Simulation summary

Compound & Symmetry & Case & Functional & Remark & E_vac − E_VBM [eV] \\
\hline
monoclinic Th₂SeS₅ & No. 6 & two-dimensional crystal, 1 layer & r²SCAN+D3(BJ) & doubtful & 6.38 \\
tetragonal Sn₃ZnO₄ & No. 107 & two-dimensional crystal, 2 layers & PBEsol+D3 & doubtful & 4.99 \\
orthorhombic ZrNBr & No. 59 & two-dimensional crystal, 1 layer & DFT (LDA) & - & 6.34 \\
monoclinic WMoTe₄ & No. 8 & two-dimensional crystal, 1 layer & r²SCAN+D3(BJ) & - & 4.94 \\